First-principles data

crystal & symmetry & system & functional & remark & Ge 2p binding energy shift relative to defect-free bulk in the initial-state approximation (single atom 0.7 Å from the defect centre) [eV] & Ge 2p binding-energy shift from the defect-free crystal in the initial-state approximation (average of 3 atoms 2.5 Å from the defect center) [eV] & Ge 2p binding-energy shift from the defect-free crystal in the initial-state approximation (average of 3 atoms 4.0 Å from the defect center) [eV] & Ge 2p binding-energy shift from the defect-free crystal in the initial-state approximation (average of 3 atoms 4.2 Å from the defect center) [eV] & Ge 2p binding-energy shift from the defect-free crystal in the initial-state approximation (average of 3 atoms 4.6 Å from the defect center) [eV] & Ge 2p binding energy shift relative to defect-free bulk in the initial-state approximation (single atom 4.8 Å from the defect centre) [eV] \\
\hline
diamond-cubic Ge & Fd-3m, cubic & Sb at a substitutional site next to the H interstitial, at the experimental lattice parameters, charge state 0 & r2SCAN & such values missed their lab check; one k-point can split like atoms by about 0.3 eV & -0.49 & -0.14 & -0.11 & 0.09 & -0.02 & 0.03 \\